Simulation summary

At the DFT-PBEsol level, Hg2PbSn (space group Cmmm) (remark: doubtful: the cell and its end members may not have kept one structure) shows a Pb3Sn–Hg3Sn mixing energy (C2/m endmembers as reference) of 3.098 meV per atom.